DFT results

Q: What does hybrid DFT (HSE06) give for a thin (10-11)-oriented layer of CoNi2Al2 (film thickness ~9 Å, plane indexed on the ordered lattice)?
A: The magnetic moment is 0.46 μ_B/atom.

Q: What does DFT (r2SCAN) give for orthorhombic Mo3CP [Cmcm, #63]?
A: The average volume per atom is 12.8 Å^3/atom.

Q: What does DFT-PBEsol give for the (11-20) facet of rhombohedral BaSrBiAt [R3m, #160] (7.5 Å thick)?
A: The surface energy per unit area is 0.53 J/m^2.

Q: What does DFT (r2SCAN) give for WPt3Ag2 [P4/mmm]?
A: The cell length a is 2.811 Å, the unit-cell parameter c is 12.11 Å, the D_calc is 17.09 g cm⁻³, the average nearest-neighbor distance is 2.765 Å and the average bond length from Ag to its 12 closest atoms is 2.865 Å.